GW (G₀W₀@r2SCAN) gives PdZnF$_{6}$ in R-3 a theoretical smallest direct gap of 4.57 eV, a quasiparticle weight at the valence band maximum of 0.72, a QP weight at the CBM of 0.73, a theoretical E$_{g}$ (with SOC) of 4.57 eV and a theoretical smallest direct gap including spin–orbit coupling (SOC) of 4.57 eV.